| Formula | Symmetry | Method | V_zz(Si) [×10²¹ V/m²] | Asymmetry parameter of the electric field gradient at Si | V_zz(S) [×10²¹ V/m²] | Asymmetry parameter of the electric field gradient at S | Magnitude of e²qQ/h at the S site [MHz] | Highest pure quadrupole resonance frequency of sulfur [MHz] |
|---|---|---|---|---|---|---|---|---|
| Y2SiO4S | Pbcm | DFT-r2SCAN | 1.96 | 0.09 | -3.79 | 0.04 | 6.37 | 3.19 |